Computed values

With r2SCAN on r2SCAN+rVV10 geometries, we obtain for a surface Cu atom (bonded to 9 Cu, and to N of the adsorbate; 0.2 Å above the adsorbate-free surface's top heavy atom) beside intact adsorbed imidazole on clean Cu(111) surface (adsorbed at an areal density of 1.14/nm²) a net Bader charge of the copper atom in the ground state of 0.18 e and a QTAIM charge of Cu in the presence of the core hole, including the hole's charge of 0.68 e.